Task: estimate the r2SCAN result for an ordered alloy with Ti on 1 of 16 Cu sites in Cu (Fm-3m) (neutral Cu15Ti cell of symmetry Im-3m, in tension along [110], other stresses relaxed) (remark: not checked against measurements; earlier instabilities weren't tested).
Answer: tensile σ_ideal (first true-stress peak) 4.46 GPa, engineering tensile strain at peak stress 6.2 % and relative change in ideal tensile strength (ITS) compared with the undoped material -17.9 %